Calculated properties

intermetallic NdPt5 (space group No. 191) was studied in DFT-r2SCAN, where its imaginary part of the interband dielectric function at 0.5 eV equals 55, its imaginary part of the interband dielectric function at 0.75 eV equals 41, its imaginary part of the interband dielectric function at 1 eV equals 54, its imaginary part of the interband dielectric function at 1.25 eV equals 38, its imaginary part of the interband dielectric function at 1.5 eV equals 30 and its imaginary part of the interband dielectric function at 2 eV equals 24. Within DFT-r2SCAN, intermetallic Ni5Pd4 (space group No. 139) is found to have an imaginary part of the interband dielectric function at 0.5 eV of 88, an imaginary part of the interband dielectric function at 0.75 eV of 49, an imaginary part of the interband dielectric function at 1 eV of 38, an imaginary part of the interband dielectric function at 1.25 eV of 34, an imaginary part of the interband dielectric function at 1.5 eV of 28 and an imaginary part of the interband dielectric function at 2 eV of 18.